Computed values

CaZn3Te4 (calcium zinc telluride) (space group P-4m2) by PET-OMAD-S (machine-learned potential) => atomic volume 31.2 A^3/atom
MoSi2-type Ti2Pd (space group I4/mmm), +1.5% biaxial strain in the (110) plane by r2SCAN => relative change in the (110) interplanar spacing -1.397 %
intermetallic Be4IrAl (space group F-43m) by CAM-B3LYP => calculated E_g (direct) 3.673 eV
Rb2AcYS4 (space group P2/m) by r2SCAN => atomic volume 30.3 A^3/atom
Pb2Ge3Si3 (space group Pm) by r2SCAN+SOC => electronic density of states near the Fermi level (within about 0.4 eV) 0.091 states/eV per atom
GeS2 (space group P3121) by r2SCAN (remark: without LO-TO splitting) => highest optical phonon frequency at Γ 408 cm⁻¹
Sn3GeSi (space group R3m) by HSE06 => atomic volume 29.3 A^3/atom
CsCuS (cesium copper sulfide) (space group P63/mmc) by HSE06 => calculated E_g (direct) 1.645 eV
HgSnS2 (mercury tin sulfide) (space group P63mc) by TASK => electron effective mass m* 0.29 mₑ
Mo2GaC (molybdenum gallium carbide) (space group R3m) by PBEsol+DMFT => maximum long-time d-shell magnetic moment in the paramagnetic phase 0.089 Bohr magnetons, largest unscreened (instantaneous) d-shell local moment 1.749 Bohr magnetons, quasiparticle mass enhancement 1.101
B1 AlN, (001)-plane biaxial strain: +1.2% by HSE06+BSE => RI at 589 nm (incl. excitons) 2.376; vs experimental value: unstrained AlN (P63mc): refractive index = 2.15 (infrared)
intermetallic Fe3CoPd2 (space group P4/mmm) by LDA+SOC => total magnetic moment per atom 1.76 μB/atom
Ca2ThS4 (calcium thorium sulfide) (space group Cmmm) by r2SCAN+D3(BJ)-ATM => lowest zone-center optical phonon frequency (negative if imaginary) 61.85 cm⁻¹, mean electronic dielectric constant ε_∞ 4.567, polarization-averaged long-wavelength refractive index 2.137
Pb2Be2SSe3 (space group P3m1) by LDA (remark: doubtful: it includes the strain energy of another functional's geometry) => E_f -0.47 eV/atom
Sn3Ge2S10 (space group P-3m1), (0001)-plane biaxial strain: -1.6% by rev-vdW-DF2 => calculated E_g (direct) 1.016 eV
Hf2TaCN (space group R3m) by r2SCAN => mass density 13.78 g/cm3, mean NN distance 2.248 Å, cell length a 3.195 Å, c-axis length 23.07 Å, mean bond length between the Ta site and its 3 nearest neighbours 2.216 Å